DFT-HSE06 gives Mg3V2O5 (space group C2/m) a calculated lowest direct bandgap of 3.19 eV, a density ρ of 4.44 g cm⁻³ and a formation energy with respect to competing phases of -2 meV per atom.
DFT-HSE06 predicts that Ba3B2Se6 (space group R-3c) has a calculated lowest direct bandgap of 3.43 eV.
DFT-r2SCAN predicts that MnTcF6 (space group P2/c) has a calculated lowest direct bandgap of 1.38 eV.
r2SCANh predicts that TaNb2N5 (space group Cmcm) has a calculated lowest direct bandgap of 2.04 eV, a calculated Eg^SOC of 1.77 eV, a density ρ of 7.11 g cm⁻³ and a formation energy with respect to competing phases of -3 meV per atom.
DFT-r2SCAN gives Ge2WO5 (space group P-1) a calculated lowest direct bandgap of 0.97 eV.
DFT-HSE06 gives gallium vanadate (GaVO4) (space group I-4) a calculated lowest direct bandgap of 5.25 eV.
DFT-HSE06 gives strontium carbide (SrC2) (space group P2/c) a calculated lowest direct bandgap of 1.19 eV.
r2SCAN+rVV10 gives TiGeMoS4 (space group Pbcm) a calculated lowest direct bandgap of 0.52 eV.